Computed values

| formula | space group | theory | result |
|---|---|---|---|
| C10H13ClO2 | P21, #4 | r2SCAN+rVV10 shifted to the HSE06 gap | n (E ∥ b, λ = 589 nm) 1.66; refractive index at 589 nm nearly normal to the bc plane 1.75; refractive index at 589 nm at 5° to the c axis 1.86 |
| LuBi(BO3)2 | R-3, #148 | r²SCAN | conduction-band effective mass 1.20 mₑ |
| TaRu6In5 | Cmmm, #65 | r²SCAN | G 94.3 GPa; elastic modulus 244 GPa; Poisson's ratio 0.29; density 11.6 g cm⁻³; incompressibility K 196 GPa; universal anisotropy factor A_U 0.15 |
| YNiAl2 | Cmmm, #65 | r²SCAN | intensity reflection coefficient at 450 nm 38 %; intensity reflection coefficient at 550 nm 47 %; intensity reflection coefficient at 633 nm 53 %; intensity reflection coefficient at 650 nm 55 % |